Formula; System; Functional; Remark; Zn-C bond distance [Å]; Adsorbate–surface Zn–Si bond length [Å]; Adsorbate–surface Zn–Ti bond length [Å]; Height along the surface normal, measured from the adsorbate-free slab's topmost heavy atom [Å]
clean C54-TiSi₂(001); Zn atom (bonded to 2 C, and to 2 Si and 2 Ti of the surface) of intact adsorbed ZnMe2, θ = 0.64 nm⁻²; r2SCAN+rVV10; "the thin slab distorts; the surface is metastable, as it has a lower form"; 2.03; 2.43; 2.77; 1.7